First-principles data

Crystal; Space group; Functional; Result
Na2VNbO6; Fm-3m; DFT-PBEsol; "lowest optical phonon at the zone centre (negative if imaginary) -318.3 cm⁻¹; birefringence (extraordinary less ordinary index) 0.000"
BiNiCuAg; #216; PET-OMat-S (machine-learned potential); lowest optical phonon at the zone centre (negative if imaginary) 80.51 cm⁻¹
SnZrPb2O6; #25; SevenNet-0 (machine-learned potential); lowest optical phonon at the zone centre (negative if imaginary) -57.09 cm⁻¹
InAl3P2Sb2; Pm; MACE-MPA-0 (machine-learned potential); lowest optical phonon at the zone centre (negative if imaginary) 48.54 cm⁻¹